First-principles data

When an AlSb(110)/Y₂O₃(110) stack is calculated with r2SCAN+rVV10 with HSE06 band edges, the VBM of AlSb relative to Y₂O₃ is 3.06 eV and the CBM of AlSb relative to Y₂O₃ is -1.07 eV. We ran r2SCAN+rVV10 on Bi₂O₂Se(103) on top of AlGaAs₂(100) [zincblende (110)] and found that its separation work is 1.22 J/m², its shortest nearest-neighbor distance across the interface is 1.73 Å and its interfacial dipole shift is -0.64 eV. When an InSb(100)/LiF(100) stack is calculated with r2SCAN+rVV10 with HSE06 band edges, the VBM of InSb relative to LiF is 6.03 eV and the CBM of InSb relative to LiF is -5.73 eV. We ran r2SCAN+rVV10 on Mo₂N(001) on top of Ag₂SeO₄(001) and found that its shortest nearest-neighbor distance across the interface is 1.76 Å and its interfacial dipole shift is -1.94 eV. When Ga on amorphous HfSiO4 is calculated with r2SCAN with HSE06 band edges (remark: a learned potential made the glass; doubtful), the hole Schottky barrier is 4.53 eV. We ran HSE06 + spin-orbit coupling on the junction between Si₀.₉₃₇₅Ge₀.₀₆₂₅ and Si₀.₇₁₈₇₅Ge₀.₂₈₁₂₅ on Si(001) and found that its CBM of Si₀.₇₁₈₇₅Ge₀.₂₈₁₂₅ relative to Si₀.₉₃₇₅Ge₀.₀₆₂₅ is 0.072 eV, its VBM of Si₀.₉₃₇₅Ge₀.₀₆₂₅ relative to Si₀.₇₁₈₇₅Ge₀.₂₈₁₂₅ is -0.231 eV, its calculated band gap of Si₀.₉₃₇₅Ge₀.₀₆₂₅ is 1.073 eV and its calculated band gap of Si₀.₇₁₈₇₅Ge₀.₂₈₁₂₅ is 0.915 eV. We ran r2SCAN+rVV10 on Ti₂O(0001) on top of hexagonal CdSe(0001)A (remark: this method failed a lab check: work of separation) and found that its separation work is 2.48 J/m². When a Cd/GaP(110) stack is calculated with r²SCAN, the γ_int is 0.72 J/m².